Calculated properties

Q: What does optB88-vdW//rev-vdW-DF2 give for CHC(O)CHCCHC/Ru(0001) (remark: the same calculation in rev-vdW-DF2 missed its lab check)?
A: The reaction energy to form it from the gases CH4, H2O and H2 is 6.20 eV.

Q: What does RPBE//rev-vdW-DF2 give for Al(CH3)Cl adsorbed on the Al/Ni-terminated NiAl(110) surface (remark: the same calculation in rev-vdW-DF2 missed its lab check)?
A: The energy of formation from Al(s), CH4(g), HCl(g) and H2(g) is -1.10 eV.

Q: What does HSE06 give for nitrogen substituting for oxygen in amorphous indium gallium zinc oxide (In:Ga:Zn = 1:2:1) (O site originally coordinated by two Ga (1.84, 1.93 Å), In (2.10 Å) and Zn (2.30 Å), EF at the CBM, referenced to ½N2 and ½O2) (remark: a learned potential made the glass; not checked against measurements, and a related check on crystals missed; one site in one model)?
A: The formation energy in charge state +1 is 5.15 eV and the formation energy in charge state -1 is 3.03 eV.

Task: estimate the rev-vdW-DF2 result for CH3C(CH3)NH2/Rh(111) (remark: this method missed its lab check).
Answer: reaction energy to form it from the gases CH4, NH3 and H2 1.05 eV

Q: What does optB88-vdW//rev-vdW-DF2 give for SiH(CH3)2 adsorbed on Ir(111) (remark: the same calculation in rev-vdW-DF2 missed its lab check; some starts fell apart, so it may be short-lived)?
A: The reaction energy to form it from the gases CH4, SiH4 and H2 is -0.89 eV.

Q: What does HISS give for interstitial O in amorphous In-Ga-Zn oxide (In:Ga:Zn = 1:4:1) (at a site where it rests at charge 0 as a peroxide ion, with O bonded to In at 2.19 Å, In at 2.19 Å, and O bonded to Ga at 1.87 Å, In at 2.27 Å, Fermi level at the conduction band minimum, against ½O2) (remark: a learned potential made the glass; not checked against measurements, and a related check on crystals missed; one site in one model)?
A: The formation energy in charge state 0 is 0.27 eV.

Task: estimate the r2SCAN result for a neutral Al vacancy in Al3Sc in Pm-3m (rich limits set by the pure elements or spontaneous vacancies, ignoring other compounds) (remark: not checked against measurements).
Answer: formation energy under Al-rich conditions 1.51 eV and formation energy under Sc-rich conditions 0.86 eV

Q: What does HSE06 give for chlorine interstitial defect in amorphous In-Ga-Zn oxide of metal composition In:Ga:Zn = 3:1:1 (at a site hosting a chloride anion at q = -1, Cl coordinated to two Ga (2.35 Å, 2.68 Å), EF = EC, ½Cl2 reference) (remark: a learned potential made the glass; not checked against measurements; one site in one model)?
A: The formation energy in charge state -1 is 0.22 eV.

Task: estimate the DD-PBE0 result for interstitial F in amorphous Ga-Zn oxide (Ga:Zn = 5:1) (at a site where it rests at charge -1 as a fluoride ion, with F bonded to Ga at 1.93 Å, Ga at 1.93 Å, Fermi level at the conduction band minimum, against ½F2) (remark: a learned potential made the glass; not checked against measurements; one site in one model).
Answer: formation energy in charge state -1 -4.03 eV

Task: estimate the RPBE//rev-vdW-DF2 result for Mo/N-terminated β-Mo2N(001) with adsorbed Mo(NH)(CO)4 (remark: the same calculation in rev-vdW-DF2 missed its lab check; some starts fell apart, so it may be short-lived).
Answer: formation energy referenced to solid Mo and gas-phase CH4, H2O, NH3 and H2 6.78 eV

Q: What does DD-PBE0 give for Cl_i in a-In-Zn-O (In:Zn = 2:1) (at a site where it rests at charge -1 as a chloride ion, with Cl bonded to In at 2.60 Å, In at 2.81 Å, In at 2.86 Å, In at 2.86 Å, Fermi level at the conduction band minimum, against ½Cl2) (remark: a learned potential made the glass; not checked against measurements; one site in one model)?
A: The formation energy in charge state -1 is -0.99 eV.

Q: What does HISS give for a Si vacancy near the interface of SiO2 on 4H-SiC(11-20) (3.8 Å into the 4H-SiC from interface 2, at a site bonded to 4 C, Fermi level at the VBM of 4H-SiC, against Si) (remark: one site in one model; not checked against measurements)?
A: The defect formation energy in charge state -1 is 10.01 eV, the defect formation energy in charge state -2 is 12.74 eV, the defect formation energy in charge state -3 is 16.00 eV and the defect formation energy in charge state -4 is 19.86 eV.

Task: estimate the RPBE//rev-vdW-DF2 result for NH2N adsorbed on the N/Ti-terminated TiN(100) surface (remark: the same calculation in rev-vdW-DF2 missed its lab check).
Answer: energy of formation from NH3(g) and H2(g) 2.55 eV

Task: estimate the rev-vdW-DF2 result for CH3CCH2 adsorbed on the Si-terminated NiSi2(111) surface (remark: this method missed its lab check).
Answer: energy of formation from CH4(g) and H2(g) 2.38 eV

Task: estimate the HISS result for interstitial Cl in amorphous InGaZnO4 (at a site where it rests at charge -1 as a chloride ion, with Cl bonded to In at 2.58 Å, Fermi level at the conduction band minimum, against ½Cl2) (remark: a learned potential made the glass; not checked against measurements; one site in one model).
Answer: formation energy in charge state -1 -1.71 eV

Q: What does optB88-vdW//rev-vdW-DF2 give for MeCp adsorbed on Si-terminated PtSi(011) (axes b < a < c) (remark: the same calculation in rev-vdW-DF2 missed its lab check)?
A: The energy of formation from CH4(g) and H2(g) is 5.12 eV.

Task: estimate the HSE06 result for the Cl-for-O substitution in amorphous In-Ga oxide with 1 In to every 2 Ga (EF = EC, relative to ½Cl2 and ½O2, O site with Ga neighbors at 1.88, 1.94, 2.03 and 2.07 Å in the pristine host) (remark: a learned potential made the glass; not checked against measurements; one site in one model; includes a lasting rearrangement of the glass).
Answer: formation energy in charge state +1 3.34 eV and formation energy in charge state -1 4.41 eV

Task: estimate the HISS result for a near-interface V_O at Si(001)/SiO2, interface model 3 (2.7 Å into a-SiO2 from interface 1, 2 Si neighbors, EF = E_VBM(Si), O2 molecule reference) (remark: one site in one model; not converged with the cell's size; not checked against measurements).
Answer: defect formation energy in charge state +2 8.97 eV

Q: What does optB88-vdW//rev-vdW-DF2 give for CHCHC adsorbed on the Co/Si-terminated CoSi(100) surface (remark: the same calculation in rev-vdW-DF2 missed its lab check)?
A: The energy of formation from CH4(g) and H2(g) is 3.77 eV.

Task: estimate the r2SCAN result for fluorine interstitial defect in amorphous In-Ga-Zn oxide of metal composition In:Ga:Zn = 2:2:1 (site where it relaxes to a fluoride ion in charge state -1, d(F–In) = 2.18, 2.46 Å, d(F–Ga) = 2.22 Å, EF = E_CBM, μ_F = ½E(F2)) (remark: a learned potential made the glass; not checked against measurements; one site in one model).
Answer: formation energy in charge state -1 -3.35 eV

Q: What does RPBE//rev-vdW-DF2 give for CHC(CH)N/Mo(111) (remark: the same calculation in rev-vdW-DF2 missed its lab check)?
A: The reaction energy to form it from the gases CH4, NH3 and H2 is 3.79 eV.

Task: estimate the HSE06 result for an O vacancy near the interface of amorphous SiO2 on amorphous InGaZnO4 (model 2) (2.1 Å into the amorphous InGaZnO4 from interface 2, at a site bonded to 1 Ga + 2 In + 1 Zn, Fermi level at the VBM of amorphous InGaZnO4, against O2 molecules) (remark: one site in one model; a charge may be bound only by the small cell; not checked against measurements).
Answer: defect formation energy in charge state +1 1.74 eV

Task: estimate the optB88-vdW//rev-vdW-DF2 result for SiIOC(CH3)(CHC(CH3)(O)) adsorbed on Ni/Si-terminated NiSi(111) (remark: the same calculation in rev-vdW-DF2 missed its lab check).
Answer: formation energy referenced to gas-phase CH4, H2O, SiH4, HI and H2 1.54 eV

Q: What does HSE06 give for an O vacancy near the interface of SiO2 on polar GaN surfaces (3.6 Å deep in a-SiO2 on Ga-face GaN (0001), interface 1, 2 Si neighbours, Fermi level at the GaN valence-band maximum, chemical potential from the O2 molecule) (remark: one site in one model; not checked against measurements)?
A: The defect formation energy in charge state 0 is 6.01 eV.